Calculated properties

Within r2SCAN+rVV10, AgCuZnSiS4 (#82) is found to have a bulk modulus K of 82 GPa.
Ca6Cd2As2S5 (#166) was studied in r²SCAN, where its total magnetic moment per atom equals 0.00 μB per atom.
Within r²SCAN, Li3Zn4NbS8 (P-4) is found to have a calculated E_gap of 1.53 eV.
Th3As3Te (#161) was studied in r²SCAN, where its volumetric mass density equals 9.40 g/cm³, its ΔE vs. competing phases equals 59 meV/atom, its E_coh equals 5.58 eV per atom and its DOS(E_F) equals 0.72 per eV per atom.